DFT results

compound & symmetry & case & method & remark & result \\
\hline
ZnZrSb$_{2}$O$_{8}$ & P2 & - & r2SCAN meta-GGA & - & crystal density 6.25 g/cm3; ΔE vs. competing phases 38 meV atom⁻¹; cohesive energy (E$_{coh}$) 5.02 eV atom⁻¹ \\
CuS (110) surface & F$\bar{4}$3m & - & r2SCAN meta-GGA & - & work function 6.07 eV \\
MnBrF & Pmmn & - & r²SCAN+rVV10 & - & calculated E$_{gap}$ 3.17 eV \\
LaPdCu$_{4}$ & Cmmm & - & r2SCAN meta-GGA & - & formation enthalpy -0.32 eV atom⁻¹ \\
Rh$_{3}$Pd on the Ru(0001) substrate at a temperature of 160 °C and a pressure of 2000 Pa & - & - & RPBE & - & energy of the most favorable exchange with the second layer 0.57 eV; E$_{a}$(O + H) 1.21 eV; OH + H reaction barrier 0.90 eV \\
Ba$_{3}$Al$_{5}$ & P6$_{3}$/mmc & H interstitial ($\mathrm{H_{i}}$) & r2SCAN meta-GGA & - & H binding energy (one added atom) 0.28 eV; relaxation volume of one H interstitial 1.7 Å³; change in total magnetic moment of the cell on adding one H atom 0.00 Bohr magnetons \\
Zr$_{5}$Al$_{4}$ (10$\bar{1}$0) surface & P6$_{3}$/mcm & - & r2SCAN meta-GGA & perhaps lowered by a distortion & E$_{surf}$ 1.72 J/m^2 \\
Os/Ru(0001) at −2% strain, 50 °C, 5 Pa & - & - & VASP (RPBE) & - & energy of the most favorable exchange with the second layer -0.16 eV; E$_{a}$(O + H) 1.48 eV; OH + H reaction barrier 0.86 eV; log10 of the cleaning time in s 11.1 \\